amorphous SiO2 with 4.1 OH per nm², reaction O-H* + Ru(EtCp)2 → O-Ru(EtCp)* + EtCpH (Ru(EtCp)2 = bis(ethylcyclopentadienyl)ruthenium) at a full inhibitor layer of (3-aminopropyl)triethoxysilane (bound by APTES + H* → SiC7H18NO2* + C2H6O; 1.4 per nm²), less one molecule per cell,, 1.45 nm² cell, gas at 10 Pa; transition-state theory on r²SCAN+rVV10 (remark: not checked against measurements; one patch of a glass that a learned potential made; the product can fall back, so it assumes a further step that takes 1 s; the slab has a lower form; with estimated vibrations); log10 of the net rate per site in s⁻¹ at 150 °C, ignoring competing reactions: -20.6; log10 of the net rate per site in s⁻¹ at 250 °C, ignoring competing reactions: -16.9; log10 of the net rate per site in s⁻¹ at 350 °C, ignoring competing reactions: -14.2